{"formula": "ferroelectric orthorhombic HfO2", "case": "oxygen divacancy, minimum-energy configuration at every charge state", "xc": "DD-r²SCAN", "remark": "the pair may not be bound; a doubtful electronic state; not checked against measurements", "relaxation volume ΔV_rel of the +2 charge state, Fermi energy at the valence band edge [Å3]": -0.7, "relaxation volume ΔV_rel of the +2 charge state, Fermi energy at the conduction band edge [Å3]": 2.9, "dΔE_f/dε for (001) in-plane biaxial strain (positive in tension), q = +2, ε_F = 0 at the VBM [meV/%]": -11, "strain derivative of the defect formation energy under uniaxial tension along [100], charge state +2, Fermi level at the VBM [meV/%]": -13}
{"formula": "MnP-type NiSi", "case": "silicon-site sulfur", "xc": "r²SCAN", "remark": "not checked against measurements", "trace of the relaxation volume tensor [Å3]": 2.1, "biaxial strain coefficient of the formation energy, (001) plane, tensile strain positive [meV/%]": -35, "dE_f/dε (uniaxial stress ∥ [100], tensile ε > 0) [meV/%]": -2}
{"formula": "Si2Zr", "sg": "Cmcm, no. 63", "case": "silicon-site phosphorus, 4c Si position, closest atom Si at 2.39 Å", "xc": "r²SCAN", "defect relaxation volume (216-site supercell) [Å3]": -1.6, "separation between the defect atom and its nearest Si neighbour [Å]": 2.40, "distance of the P defect atom from the centre of its site [Å]": 0.07, "Bader net charge of the phosphorus atom forming the defect [e]": -1.48}
{"formula": "RhAl", "sg": "Pm-3m", "case": "H trapped at a vacancy of Al, H next to 2 Rh and 1 Al", "xc": "r²SCAN", "remark": "rough, from a coarse k-mesh", "trace of the relaxation volume tensor [Å3]": -4.3}